First-principles data

[PBEsol ΔSCF on r2SCAN+rVV10 geometries] clean (001)-oriented C54 TiSi2 surface, Cl atom (in Cl3Mo; bonded to Mo) of reacted MoCl5 (split into Cl3Mo (on Si and Ti) and 2 × Cl (on Ti)), surface concentration Γ = 0.64 nm⁻² (remark: its lab check passed, but had no case like this; the thin slab distorts; the surface is metastable, as it has a lower form; may be in another magnetic state; other products may be lower): Cl 2p3/2 BE (vs. EF, one-point calibration to experiment) = 197.50 eV
[r2SCAN] a-In-Zn-O (cation ratio In:Zn = 1:2), Zn atom (bonded to 4 O at 1.89 to 2.07 Å), non-defective cell, melt-quench realization 6 (remark: such values missed their lab check; a learned potential made the glass): nuclear quadrupole coupling constant C_Q of ⁶⁷Zn = 27.4 MHz, EFG tensor asymmetry = 0.69
[ωB97M-V/SMD//B3LYP-D4] reaction of the MoO3 model cluster MoO2(OH)-OMoO2OH with two molecules of HF in water that breaks the Mo–O bond, 3 extra explicit H2O, [preassociated etchant] = 1 M, via initial coordination of the entering group to the metal (remark: this method missed its lab check; includes the metal's uptake of water; the metal may hold too few waters; forms with a further bridge, which can be much lower, were left out): Gibbs free energy of association of the separated reactants into the reactant complex at 25 °C = 8.5 kJ/mol, free energy of the Mo–F bond-forming transition state TS1 relative to the isolated reactants at 25 °C = 18.1 kJ/mol, G_rel of the 1st intermediate (intact bond, new metal-bound group other than H2O, T = 25 °C, referenced to separated reactants) = -14.5 kJ/mol, Gibbs free energy of TS3 (Mo-O bond cleavage) relative to the separated reactants at 25 °C = -1.4 kJ/mol
[r2SCAN+rVV10 on rescaled rev-vdW-DF2 geometries] Ni/Si-terminated NiSi(010) with one Ni atom 1.6 Å below the surface replaced by Nb, indices refer to a cell with b < a < c (remark: the same calculation in rev-vdW-DF2 missed its lab check on pure metals; metastable, as a structure with a displaced host atom lies lower): incorporation energy of Nb in place of Ni with respect to crystalline Nb and ferromagnetic crystalline Ni = 0.85 eV, energy change on moving the impurity to this site from an equivalent site 5.0 Å below the surface = -1.28 eV
[PBEsol + Kubo-Greenwood] a-Ru50W50, simulated melt quench, clamped nuclei (remark: the same calculation in r2SCAN missed its lab check on glasses; a learned potential made the glass): residual resistivity ρ0 = 115 μΩ·cm
[PBEsol on rescaled r2SCAN geometries] excess carbon atom in a-Mo2C, in a single cell, at the maximum saddle of the easiest endless path, nearby C 1.41, Mo 2.02, Mo 2.11, Mo 2.22, Mo 2.32, Mo 2.46 Å, excluding zero-point vibrations (remark: not checked against measurements; exchange with the host's own atoms wasn't searched, and may be easier; for H in metallic glasses such barriers are mostly above the measured ones; a learned potential made the glass): Ea,perm per atom (diamond reference) = 2.49 eV
[HSE06 ΔSCF on r2SCAN+rVV10 geometries] ZnO(10-10) (wurtzite), fluorinated, 11.9 F per square nanometre, O atom (bonded to Ru, and to Zn of the surface) of intact adsorbed RuO4, surface concentration Γ = 0.75 nm⁻² (remark: its lab check passed, but had no case like this; the surface is metastable, as it has a lower form; less sure, as electrons probably drifted into a level that the hole pulls down): O 1s BE (vs. E_vac of the adsorbate-free surface, one-point calibration to experiment) = 538.49 eV, O 1s binding energy shift relative to the substrate peak = 1.24 eV
[PBEsol on HSE06 geometries] 4H-CSi, Sc_Si–Mg_Si, 4H polytype, charge +1, spin 2, on the hexagonal site of Si and the quasi-cubic site of Si, about Cs symmetry, nucleus: C with 4 Si at 1.87 to 1.90 Å, 2.8 Å from the atom with the most spin, mean of 2 alike (remark: the ground state is unsure; not a gapped ground state in this method): isotropic HFCC for ¹³C = 2.77 MHz, dipolar ¹³C hyperfine coupling constant T (A∥ = a_iso + 2T) = 1.71 MHz, integrated spin magnetization in the atom's Voronoi volume = 0.070 electrons
[optB88-vdW//rev-vdW-DF2] CH2N surface species on a Ni2Al3(10-11) slab with aluminum termination (remark: the same calculation in rev-vdW-DF2 missed its lab check): ΔEf (vs. CH4(g), NH3(g), H2(g)) = 0.02 eV
[r2SCAN+rVV10] clean cobalt (0001) surface, reaction WCl4* → WCl3* + Cl* (further dissociation; following WCl5 → WCl4* + Cl*; the grafted W is bonded to four Co of the surface), 0.84 nm² surface cell: ΔZPE‡ = -0.01 eV, ΔZPE of reaction = 0.00 eV
[r2SCAN+rVV10] bilayer of GaSe-type Ga2SSe (Se-Ga-Ga-S from the bottom) on HfS2 sliding from AbC AbbA to AbC BccB stacking, anion positions in capital letters, lowest plane first, strained to remove the lattice mismatch (remark: not checked against measurements; the shear stress is rough): peak interlayer shear stress (out of AbC AbbA stacking) = 334 MPa
[RPBE] a 3-atom Re cluster on Ta(110), lowest form found, unreacted with the surface (remark: the same calculation in r2SCAN+rVV10 missed its lab check): cluster binding energy per atom vs. separated adatoms on the surface (positive = bound) = 0.02 eV, ΔE for detaching one adatom to infinite separation on the surface = 0.24 eV, energy per atom relative to the bulk metal = 0.71 eV, average energy per atom needed to remove all atoms of the cluster from the surface to vacuum as free atoms = 6.33 eV
[HSE06] Al on Ga's site near the interface of amorphous Al2O3 on amorphous InGaZnO4, 0.3 Å into the amorphous InGaZnO4 from interface 2, at a site bonded to 5 O (remark: one site in one model; involves a charge at which the stack's own anions bond to each other; not converged with the cell's size; this method missed its lab check; includes rebonding): ΔQ (+2/0) = 15.8 amu^½ Å
[r2SCAN] Si on Ga's site with added H near the interface of Si3N4 on the polar faces of GaN, 5.9 Å into the GaN from interface 1, the Ga face, (0001), of GaN against Si3N4 (remark: one site in one model; the passivant doesn't stay bonded at the defect; not checked against measurements): EB for H relative to H_i 4.9 Å into GaN (EF at GaN VBM, EB > 0 bound) = -0.87 eV, energy to release H into an interstitial site 4.9 Å into GaN, Fermi level mid-gap in GaN = -0.87 eV
[r2SCAN+rVV10] one S atom on free-standing monolayer h-BN with a six-atom hole (one ring) (remark: not checked against measurements; roughly relaxed, and needn't be a minimum or a saddle): energy relative to the isolated atom, pinned at the widest channel's narrowest point = -1.65 eV
[harmonic transition-state theory on r2SCAN+rVV10//rev-vdW-DF2] the reaction CH3OH* → CH2OH* + H* on Ru(0001) precovered with 1.3 (Cp) per nm², 1.59 nm² cell (remark: the same calculation in rev-vdW-DF2 missed its lab check on clean surfaces' barriers): lg(k_fwd/s⁻¹) at 200 °C = 6.3, lg(k_fwd/s⁻¹) at 300 °C = 7.3, lg(k_fwd/s⁻¹) at 400 °C = 8.0, log10 of the site-normalized backward rate constant in s⁻¹ at unit coverages, 300 °C = 4.1